Computed values

amorphous oxide of In and Zn in the atomic ratio 2:1, In atom (bonded to 6 O; 2.87 Å from the defect) at an O vacancy holding one H (charge -1; as H on metal; the missing O was bonded to 3 In; nearest metals In at 1.5 Å, In at 2.1 Å, In at 2.4 Å, Zn at 2.4 Å and In at 3.6 Å) by LAK on r2SCAN geometries (remark: such values missed their lab check, which had only other elements; a learned potential made the glass; it may ionize in a larger cell; metals trap two of the electrons, and in HSE06 such forms are almost never as stable as charge +1; includes a lasting rearrangement of the glass) → QCC C_Q for In-115 -146 MHz
gaseous MoCl4I⁻, triplet, anion of: tetrachloroiodomolybdenum by B2GP-PLYP-D3(BJ)//ωB97X-D3(BJ) (remark: the singlet is spin-contaminated, so the true gap is probably about twice this) → electronic energy difference (singlet minus triplet) 0.36 eV
unsupported (0001) nanosheet of 2 cation layers taken from the wurtzite polymorph of ZnO (P6_3mc), 2×2 cell, with 2 × (F⁻ added on the positive face and H⁺ added on the negative face) per 36 Å² cell by HSE06 on r2SCAN+rVV10 geometries (remark: not checked against measurements; sensitive to the arrangement of H; the k-mesh can miss a band edge) → ionization potential of the positively poled surface 7.54 eV, ionization energy of the negative polar surface 5.94 eV, EA of the positively polarized surface 4.28 eV, EA (negative polar face) 2.68 eV, calculated VBM–CBM gap (counting any surface states) 3.26 eV
cubic Al (Fm$\bar{3}$m), under a constant hydrostatic pressure of 8 GPa, in tension along [111], other stresses relaxed, stress and strain counted from the hydrostatic state by DFT-r2SCAN (remark: past the first instability in r2SCAN) → true tensile stress at 20% strain 18.9 GPa, true tensile stress at 22.5% strain 19.4 GPa, true tensile stress at 25% strain 19.8 GPa, true tensile stress at 27.5% strain 20.0 GPa, true tensile stress at 30% strain 19.9 GPa, true tensile stress at 32.5% strain 19.7 GPa
monoclinic HfO$_2$, tellurium on the oxygen site, on the O site with 4 Hf neighbours at a mean 2.20 Å, net spin 1 μB at charge +3 and 0 μB at charge +2, in a metastable form at charge +2 by HISS (remark: it has rearranged away from the named sites; one charge is never the lowest (negative U)) → mass-weighted atomic displacement between the relaxed +3 and +2 charge states 3.53 amu^½ Å, ΔR$_{max}$ between charge states +3 and +2 0.26 angstrom
F-terminated β-Ga$_2$O$_3$(010) (11.6 F/nm²), reaction GaBr* + F* + HBr(g) → GaBr2* + HF(g) at a top Ga atom (originally bonded to 3 F and 2 O), 1.37 nm² cell by r2SCAN+rVV10 (remark: not checked against measurements; a state may be metastable; the surface is metastable, as it has a lower form) → ligand uptake energy (negative = exothermic) 0.00 eV
hydroxylated α-Al2O3(1-102), with 4.1 terminal OH and 4.1 bridging OH per nm², reaction O-H* + HfCl4 → O-HfCl3* + HCl (first ligand exchange), 1.22 nm² cell by HSE06-D3(BJ)//r2SCAN+rVV10 (remark: not checked against measurements) → E$_{ads}$ before reaction (negative = bound) -3.28 eV, net reaction energy including product desorption, from separated reactants to separated products -2.17 eV, reaction energy from separated reactants to separated products, best site found -2.31 eV, energy of the adsorbed products relative to the separated reactants, before desorption -2.52 eV, E$_{des}$ of the gaseous product 0.35 eV
HfCl4 adsorbed on bare Nb(110), coverage 0.81 per nm², reacted: split into HfCl2 (on Nb) and 2 × Cl (on Nb), 2 Hf-Cl bonds opened by r2SCAN+rVV10 (remark: this method missed its lab check; other products may be lower) → ΔE$_{ads}$, reactive, from the gas phase (exothermic < 0) -3.59 eV
one Sn atom on a substrate-free 1T-TiS$_2$ single layer with an isolated S vacancy in the upper atomic plane of S, where it lands from above, in a periodic sheet of 47 atoms by r2SCAN+rVV10 → E$_{vac}$ − E$_F$ on the atom's side 5.39 eV
F solute at an asymmetric Σ75 (3 $\bar{4}$ 0)/(2 $\bar{1}$1 10) boundary (θ = 52.2°) in BCC Mo, lowest arrangement found, 2.69 solute atoms per nm² by PBEsol + Landauer transport (remark: the same calculation in r2SCAN missed its lab check on pure metals' clean boundaries; the solute changed the boundary's structure; a lower structure may exist) → solute-induced increase in specific grain boundary resistance 0.134 fΩ m², area-normalized resistance 1.04 fΩ m², ⟨R⟩ for electrons impinging from the (3 $\bar{4}$ 0) grain 56.2 %, ⟨R⟩ for electrons impinging from the (2 $\bar{1}$1 10) grain 55.5 %, areal Landauer conductance 0.5370 ×10¹⁵ S/m²
short-circuited MoN(0001)/ZrO$_2$(111)/MoN(0001) capacitor with a polar Pca2_1 film and N-terminated electrodes, 6 cation planes thick, NiAs-type MoN strained to fit the film, abrupt single-domain model, polarization counted from cubic fluorite by r2SCAN+rVV10 (remark: the same calculation in HSE06 missed its lab check; an electrode reconstructed; the film became distorted at an interface) → Φ$_n$ (P pointing away from the interface) 2.95 eV, electron barrier height for polarization directed toward the interface 2.64 eV, p-type Schottky barrier with polarisation pointing away from the interface 1.46 eV, p-type SBH (polarization into the interface) 1.78 eV
bare Cu(111), Ti atom (in C6H18N3Ti; bonded to 3 N, and to 3 Cu of the surface) of the adsorbed product of the step Ti(NMe2)4 → Ti(NMe2)3* + NMe2*, coverage 1.14 per nm² by RPBE ΔSCF on r2SCAN+rVV10 geometries (remark: its lab check passed, but had no case like this; its calibration, in a metal, may not carry over; the product may have lower forms; less sure for a transition metal in a compound) → Ti 2p3/2 XPS peak position on a Fermi-referenced binding-energy scale calibrated with one measured line 455.19 eV
O3≡Si• dangling bond near the SiO$_2$/Si$_{0.75}$Ge$_{0.25}$(110) interface, with the Si$_{0.75}$Ge$_{0.25}$ pseudomorphically strained to Si, 4.3 Å into the amorphous SiO2 from interface 2 by DFT-HSE06 (remark: one site in one model; one charge is only metastable; this method missed its lab check) → vertical transition level relative to the valence band maximum of Si$_{0.75}$Ge$_{0.25}$, q = -1 → 0 0.37 eV, relaxation energy after the vertical transition from charge -1 to 0 1.36 eV, ΔQ between the relaxed geometries of charge states 0 and -1 2.4 amu^½ Å
hydrogenated amorphous silicon carbonitride (a-SiCN:H, 21 at.% H, Si$_{46}$N$_{32}$C$_{26}$H$_{28}$ cell), reaction Si-C + H2O → Si-OH + H-C of one molecule with one Si-C bond, at one 1.92 Å bond picked for a low transition state, with the attacked Si bonded to 2 N and 2 C, and the leaving C to 1 H and 3 Si at angles of 84°, 111° and 113° to the bond, in the product by r2SCAN+rVV10 (remark: the glass is a bond-switching model) → partial charge of the attacked silicon from Bader analysis 3.05 e, net atomic charge of the leaving C from Bader analysis -1.51 e, q$_{Bader}$(O of the molecule) -1.50 e, Bader charge of the transferred hydrogen 0.07 e
hydroxylated m-ZrO$_2$($\bar{1}$11) with 4.5 × 10¹⁴ bridging OH/cm², reaction O-H* + Mo(C6H6)2 → O-Mo(C6H6)(C6H6·H)*, 1.33 nm² cell, gas at 10 Pa by transition-state theory on optB88-vdW//r2SCAN+rVV10 (remark: r2SCAN+rVV10 missed its lab check on sticking probabilities; a lower path may exist; a structure isn't fully relaxed; from a constrained structure, not a true saddle; with estimated vibrations) → log10 of the site-normalised net rate (s⁻¹) at 150 °C, parallel reactions not considered -21.6, log10 of the site-normalised net rate (s⁻¹) at 250 °C, parallel reactions not considered -17.6, log10 of the site-normalised net rate (s⁻¹) at 350 °C, parallel reactions not considered -14.8, log10 of the site-normalised net rate (s⁻¹) at 450 °C, parallel reactions not considered -12.8
a C dangling bond (backed by three Si) near the interface of SiO2 on the polar faces of 4H-SiC (model 3), 0.8 Å into the 4H-SiC from interface 2, the C face, (000-1), of 4H-SiC against SiO2, total charge +1, reaction: C-H → bare C + H in a nearby bond by DFT-r2SCAN (remark: one path at one site in one model; the bonds that change differ from those named; only H's modes are counted; the same calculation in HSE06 missed its lab check) → zero-point energy contribution to the forward reaction barrier for hydrogen (¹H) -0.146 eV, ΔZPE of the forward barrier for D -0.104 eV, ZPVE correction to the reverse reaction barrier with H -0.120 eV, ZPE correction to the reverse activation energy (D) -0.085 eV, ΔZPE of reaction for H -0.026 eV, change in reaction energy due to zero-point energy, deuterated -0.018 eV
Al(iPr-amd)(C2H5)2 adsorbed on Al-terminated θ-CuAl2(001), iPr-amd: N,N'-diisopropylacetamidinate by r2SCAN+rVV10//rev-vdW-DF2 (remark: the same calculation in rev-vdW-DF2 missed its lab check on binding energies) → harmonic Gibbs free energy of adsorption at 10 Pa and 200 °C 0.63 eV, harmonic Gibbs free energy of adsorption at 10 Pa and 300 °C 1.00 eV, harmonic Gibbs free energy of adsorption at 10 Pa and 400 °C 1.37 eV
tetragonal La$_2$Ni$_2$In (P4/mbm), r2SCAN structure by HSE06 + Boltzmann transport with a constant mean free path (remark: not checked against measurements) → transverse orbital magnetoresistance Δρ/ρ at Bλ = 100 T nm (averaged over three axes) 3.4 %, transverse orbital magnetoresistance Δρ/ρ at Bλ = 1000 T nm (averaged over three axes) 70 %, orbital Δρ$_∥$/ρ$_0$ averaged over three axes at Bℓ = 100 T·nm 1.4 %, orbital Δρ$_∥$/ρ$_0$ averaged over three axes at Bℓ = 1000 T·nm 22 %
amorphous oxide of Ga and Zn in the atomic ratio 5:1, Ga atom (neighbours O at 1.82, 1.84, 1.84 and 1.90 Å; H at 2.16 Å; nearest metal Ga at 2.93 Å; 2.16 Å from the defect) at interstitial H (charge 0; as H on metal; nearest metals Zn at 1.9 Å, Ga at 2.2 Å, Ga at 2.8 Å, Ga at 2.9 Å and Ga at 3.0 Å) by HSE06 on r2SCAN geometries (remark: a learned potential made the glass; this form is never the stable one in HSE06) → s-like net spin within the atom's PAW radius -0.005 electrons, p-projected spin density integrated over the atomic PAW sphere -0.001 electrons, net spin of d character in the atom's projector augmented-wave sphere 0.011 electrons
the reaction BH* → B* + H* on Ir(211) by optB88-vdW//rev-vdW-DF2 (remark: the same calculation in rev-vdW-DF2 missed its lab check; the saddle is mainly another motion than the bond's breaking) → reaction barrier measured from the adsorbed reactant 0.28 eV
wurtzite Al$_{0.75}$Sc$_{0.25}$N alloyed with Ga at 8.33% of the cation sites, (0001) film at -3% biaxial strain, one quasi-random Al32Sc12Ga4N48 cell by DFT-PBEsol (remark: not checked against measurements) → unit-cell dimension a 3.132 angstrom, lattice parameter c 5.170 angstrom
Ti(HCl)(NH)Cl$_2$ adsorbed on the N/Ti-terminated TiN(100) surface by rev-vdW-DF2 (remark: this method missed its lab check; some starts fell apart, so it may be short-lived) → E$_f$ (vs. Ti(s), HCl(g), NH$_3$(g), H$_2$(g)) -5.57 eV
low quartz (SiO$_2$), defect pair of a hydrogen interstitial and an oxygen interstitial, in its lowest form at each charge by HSEsol (remark: not checked against measurements) → lowest principal value of the elastic dipole tensor for q = +1, E$_F$ = E$_{VBM}$ (positive = expansive) 0.3 eV, intermediate principal value of the elastic dipole tensor (positive = expansive) for charge state +1, Fermi level at the VBM 1.7 eV, elastic dipole tensor, max. principal value (q = +1, E$_F$ at VBM, > 0 for expansion) 4.2 eV
freestanding (001)-oriented monoclinic Hf$_{0.5}$Zr$_{0.5}$O$_2$ (P21/c) thin film with a thickness of 2 cation layers, Hf and Zr in alternate planes, with 2 × (O replaced by 2 F) on each face per 27 Å² cell by r2SCAN+rVV10 (remark: not checked against measurements) → mean nearest-neighbor cation–anion distance in cation layer 1 from the face with higher E$_{vac}$ 2.089 angstrom, mean nearest-neighbor cation–anion distance in cation layer 2 from the face with higher E$_{vac}$ 2.087 angstrom
Ru(0001), with a quarter layer of O in hcp hollows (2×2), Si atom (bonded to 4 Cl) of intact adsorbed SiCl4, coverage 0.99 per nm² by r2SCAN+rVV10 (remark: at best metastable, as a reacted form is lower) → smallest bonded Si–Cl distance 2.01 angstrom, max. Si-Cl bond distance 2.07 angstrom, height h above the top non-H atom of the adsorbate-free slab 2.8 angstrom
aqueous conversion of [WOCl2(OH)(H2O)2] (distorted octahedral, doublet) to [WOCl2(OH)(H2O)] (square pyramidal, doublet), balanced by liquid water by PBE0-D3(BJ)/SMD//B3LYP-D4 with no outer waters (remark: not checked against measurements) → standard Gibbs energy change at 25 °C 13.3 kJ/mol
orthorhombic Pca2_1 ZrO$_2$:Ce with Ce on 6.25% of cation sites and the dopants put into adjacent cation planes in turn, the planes normal to the polar phase's c axis, stress-free, Zr30Ce2O64 cell, uniform polarization reversal through the tetragonal structure by DFT-PBEsol (remark: the same calculation in r2SCAN+rVV10 missed its lab check; real films switch at far lower fields) → homogeneous-switching coercive field from the path's steepest slope, forward 7.9 MV/cm, intrinsic E$_c$ from the steepest slope of the path (backward) 8.0 MV/cm
single Mn atom adsorbed on clean AlN(10$\bar{1}$0) by r2SCAN+rVV10 → closest N separation at the diffusion saddle point (lowest-barrier hop) 2.27 angstrom, height above the topmost atom of the clean surface at the saddle point of the lowest-barrier hop 1.55 angstrom, Bader charge at the saddle point for the most favorable hop 0.43 e, size of the adatom's Hirshfeld spin moment at the activated state of the easiest hop 4.97 μB
zinc-blende InAs (F-43m), Ni on In's site by DFT-HSE06 (remark: this method missed its lab check) → highest stable charge state 0.00 e, lower limit of the stable charge states -1 e
C$_2$H$_5$ transfer from adsorbed Al(N(CH$_3$)$_2$)(C$_2$H$_5$) to the Al-terminated Al$_3$Ti(110) surface leaving adsorbed Al(N(CH$_3$)$_2$) by rev-vdW-DF2 (remark: this method puts whole depositions too far uphill) → energy change of the surface reaction, each species adsorbed on its own 0.90 eV
orthorhombic NiSi (Pnma), H bound to the Ni vacancy, H next to 1 Ni and 1 Si by DFT-r2SCAN (remark: rough, from a coarse k-mesh) → V$_{rel}$ -1.4 Å³
ligand redistribution GaF$_3$(g) + Al(CH$_3$)$_3$(g) → Ga(CH$_3$)F$_2$(g) + Al(CH$_3$)$_2$F(g) by PBE0-D3(BJ)//ωB97X-D3(BJ) (remark: not checked against measurements) → molar reaction enthalpy Δ$_r$H at T = 298 K -141.9 kJ/mol